{"formula": "trigonal AgSSeY", "sg": "P3m1", "xc": "HSE", "calculated Eg (direct) [eV]": 2.669}
{"formula": "rhombohedral AlLa2LuO6", "sg": "R-3", "xc": "r2SCAN+D3(BJ)", "remark": "doubtful", "average electron effective mass [m_0]": 3.43}
{"formula": "monoclinic I6Mg2Mn", "sg": "C2/m", "xc": "r2SCAN+rVV10", "remark": "without LO-TO splitting", "ω_max(Γ) [cm-1]": 250}
{"formula": "tetragonal Ag3Cu", "sg": "I4/mmm", "xc": "GGA-PBEsol", "minimum optical phonon frequency ω_min at the Γ point (imaginary modes negative) [cm-1]": 111.0}
{"formula": "monoclinic NaPS2", "sg": "C2/c", "xc": "PET-MAD-S 1.6 (machine-learned potential)", "formation energy per atom [eV per atom]": -0.69}
{"formula": "trigonal HgMnSeTe", "sg": "P3m1", "xc": "HSE", "remark": "not the ground state", "largest atomic spin magnetic moment [μB]": 4.578}
{"formula": "monoclinic I5Li3Tl2", "sg": "C2/m", "xc": "GGA-PBEsol", "formation energy per atom [eV per atom]": -1.11}
{"formula": "hexagonal CoNi5", "sg": "P-62m", "xc": "GGA-PBEsol", "compression modulus [GPa]": 232}
{"formula": "tetragonal F2FeO2Sr2", "sg": "I4/mmm", "xc": "r2SCAN+rVV10", "magnetic moment per atom [μ_B/atom]": 0.54}
{"formula": "monoclinic Cs2Te5", "sg": "C2/m", "xc": "AM05", "average electron effective mass [m_0]": 0.28}
{"formula": "rhombohedral CS2 (carbon disulfide)", "sg": "R-3c", "case": "external pressure of 2 GPa", "xc": "HSE06+D3(BJ)", "calculated bandgap energy [eV]": 3.21}
{"formula": "trigonal C2HfN2V3", "sg": "P3m1", "xc": "MACE-MPA-0 (machine-learned potential)", "formation energy per atom [eV per atom]": -0.62}